Simulation summary

[r2SCAN+rVV10] ScCoNi3As4 (space group Pm): density = 7.34 g/cm³, energy above competing phases = 89 meV/atom, states at Fermi level = 0.50 per eV per atom
[r2SCAN with independent particles and HSE06's gap] Cs4Sb2IBrCl10 (space group Cmmm), gap: HSE06, wavelength: 1550, thickness: 500: spread of the onset of absorption between polarisations = 0.00 eV, absorption coefficient at 1550 nm = 15.14 per μm, limiting solar efficiency of a film 500 nm thick = 7.2 %, electronic permittivity by independent particles = 4.96
[r2SCAN meta-GGA] monoclinic Zr(HPO4)F2 (space group P2): formation energy = -2.84 eV per atom
[r2SCAN+U+rVV10] monoclinic TiSbO2 (space group C2/c): density = 5.18 g/cm³, energy above competing phases = 55 meV/atom, states at Fermi level = 0.02 per eV per atom
[r2SCAN meta-GGA] monoclinic AuBO2 (space group P2_1): magnetic moment = 0.00 μB per atom
[r2SCAN+U] monoclinic PtAu2CrO6 (space group P2_1/c) (remark: the magnetic order is undecided): magnetic moment = 0.23 μB per atom
[diffusion Monte Carlo on cohesion (with LDA's fixed nodes, against r2SCAN)] NaC4O3N2H4Br (space group C2/c): correction by diffusion Monte Carlo to the cohesive energy = 0.03 eV per atom
[r2SCAN meta-GGA] Ti12Mn12C5 (space group F-43m) (remark: the magnetic order is undecided): largest atomic moment = 3.14 μB, magnetisation = 0.30 T, size of the spin polarisation at Fermi level = 29 %
[r2SCAN meta-GGA] monoclinic Bi2CrSbS6 (space group P2_1/m): formation energy = -0.54 eV per atom
[DFT (PBEsol)] monoclinic Ni11S24 (space group P2/m): computed band gap = 0.00 eV
[r2SCAN+rVV10] orthorhombic ZnGa2As2 (space group Pmm2): volume = 21.1 Å³ per atom
[r2SCAN+U] triclinic FeZrO4 (space group P1): volume = 12.2 Å³ per atom